Task: estimate the r2SCAN+SOC result for the neutral calcium vacancy in CuPt4Ca2Ge3 in P-4m2 (30-atom cell, from the pure elements) (remark: doubtful: it includes the strain energy of another functional's geometry).
Answer: formation energy 3.6 eV

Q: What does LAK give for a neutral silicon-on-germanium antisite (next to 3 Ge and 1 Si) in SiGe in Imm2 (32-atom cell, Si-rich) (remark: doubtful: it includes the strain energy of another functional's geometry)?
A: The formation energy is 0.0 eV.

Task: estimate the r2SCAN+SOC result for a neutral aluminum-on-copper antisite in Al3Cu2Ir in P4/mmm (24-atom cell, from the pure elements).
Answer: formation energy 1.2 eV

Q: What does MACE-MPA-0 (machine-learned potential) give for the neutral zirconium vacancy in MoV4Zr in F-43m (24-atom cell, from the pure elements)?
A: The formation energy is 4.0 eV.

Q: What does TM give for a neutral Ta vacancy in TaNb2Si2 in P4/mbm (30-atom cell, from the pure elements) (remark: doubtful: it includes the strain energy of another functional's geometry)?
A: The formation energy is 2.7 eV.

Q: What does PBEsol give for a neutral niobium-on-tungsten antisite in Al12W2NbTi in Pmmm (32-atom cell, from the pure elements)?
A: The formation energy is -1.2 eV.

Task: estimate the r²SCAN result for a neutral oxygen interstitial in Pt7Ta in C2/m (32-atom cell, Ta-rich).
Answer: formation energy 1.3 eV

Q: What does PBEsol give for the neutral selenium vacancy (site 3 of 4) in Sn4PbMgSe6 in P2/m (24-atom cell, from the pure elements)?
A: The formation energy is 2.2 eV.

Task: estimate the PET-OMat-S (machine-learned potential) result for the neutral titanium vacancy in a sheet of MnTi2Te6 (27-atom cell, from the pure elements).
Answer: formation energy 3.3 eV

Task: estimate the SevenNet-0 (machine-learned potential) result for a neutral indium-on-gallium antisite (site 2 of 2) in Al2Ga3InN6 in C222 (24-atom cell, from the pure elements).
Answer: formation energy 1.6 eV

Task: estimate the r²SCAN result for the neutral tellurium vacancy in ScTe in P4/nmm (32-atom cell, Sc-rich).
Answer: formation energy 0.9 eV

Task: estimate the PBEsol result for a neutral hydrogen interstitial in Rh3Ca2As in R-3m (24-atom cell, from the pure elements).
Answer: formation energy -0.3 eV

Task: estimate the r²SCAN result for the neutral fluorine vacancy (6-fold site) in ZnFr2F5 in P4/mmm (32-atom cell, from the pure elements).
Answer: formation energy 0.6 eV

Q: What does r²SCAN give for the neutral copper vacancy in AlCu2Pt in P4/mmm (32-atom cell, from the pure elements)?
A: The formation energy is 1.0 eV.

Q: What does PBEsol give for the neutral lanthanum vacancy in FeLa2LiO6 in R-3 (40-atom cell, from the pure elements) (remark: not the ground state)?
A: The formation energy is 12.8 eV.

Task: estimate the LDA result for a neutral copper-on-nickel antisite in CuNi2Sb in Fm-3m (32-atom cell, from the pure elements) (remark: doubtful: it includes the strain energy of another functional's geometry).
Answer: formation energy 0.5 eV

Q: What does LDA give for a neutral H vacancy in LiNiH3 in Pm-3m (40-atom cell, from the pure elements) (remark: doubtful: it includes the strain energy of another functional's geometry)?
A: The formation energy is 1.0 eV.

Task: estimate the PET-OMat-S (machine-learned potential) result for a neutral Co-on-Au antisite in Sc5Co2Au in Fmmm (32-atom cell, from the pure elements).
Answer: formation energy 1.4 eV

Task: estimate the PET-MAD-S 1.6 (machine-learned potential) result for the neutral selenium vacancy (site 1 of 7) in HgCd6Se7 in R3m (42-atom cell, from the pure elements).
Answer: formation energy 3.0 eV

Q: What does HSE06 give for the neutral strontium vacancy in ZnCuIrSr in R3m (32-atom cell, from the pure elements) (remark: doubtful: it includes the strain energy of another functional's geometry)?
A: The formation energy is 3.1 eV.

Task: estimate the r2SCAN+D3(BJ) result for a neutral Sr interstitial in Sr5Ag3 in Fmmm (32-atom cell, Sr-rich).
Answer: formation energy 1.7 eV

Q: What does TM give for the neutral silver vacancy (11-fold site) in In3Ag3Ni4 in P-3m1 (30-atom cell, from the pure elements) (remark: doubtful: it includes the strain energy of another functional's geometry)?
A: The formation energy is 1.4 eV.

Q: What does PBEsol give for the neutral tellurium vacancy (next to 1 Cd and 3 Zn) in Zn4Cd4S5Te3 in P3m1 (48-atom cell, from the pure elements)?
A: The formation energy is 2.7 eV.

Q: What does r²SCAN give for the neutral nitrogen vacancy in WTiK2N4 in I-4 (40-atom cell, from the pure elements)?
A: The formation energy is 3.2 eV.

Q: What does PBEsol give for a neutral Sr vacancy in a sheet of SrGe2As2 (35-atom cell, from the pure elements)?
A: The formation energy is 2.9 eV.

Task: estimate the PBEsol result for a neutral tellurium-on-silicon antisite (site 1 of 2) in La5Si2Te in Fmmm (32-atom cell, from the pure elements).
Answer: formation energy -1.3 eV

Q: What does r2SCAN+rVV10 give for a neutral rhodium-on-tin antisite in SnRh5YP2 in P4/mmm (36-atom cell, from the pure elements) (remark: doubtful: it includes the strain energy of another functional's geometry)?
A: The formation energy is 3.0 eV.

Task: estimate the r2SCAN+SOC result for a neutral helium interstitial in HgLiKF6 in P312 (27-atom cell, from the pure elements).
Answer: formation energy 0.1 eV

Q: What does MACE-MPA-0 (machine-learned potential) give for a neutral Au-on-In antisite in Sc2Au3In in P-3m1 (36-atom cell, from the pure elements)?
A: The formation energy is 0.1 eV.

Task: estimate the optB88-vdW result for the neutral selenium vacancy in SnTaS2Se2 in P-3m1 (24-atom cell, from the pure elements) (remark: doubtful: it includes the strain energy of another functional's geometry).
Answer: formation energy 2.7 eV

Task: estimate the HSE06 result for a neutral promethium self-interstitial in hexagonal Pm2O3 (30-atom cell, O-rich) (remark: doubtful: it includes the strain energy of another functional's geometry).
Answer: formation energy 14.3 eV

Task: estimate the r2SCAN+SOC result for a neutral copper-on-gold antisite in Sn2AuCu4Ag in Amm2 (32-atom cell, from the pure elements) (remark: doubtful: it includes the strain energy of another functional's geometry).
Answer: formation energy 0.2 eV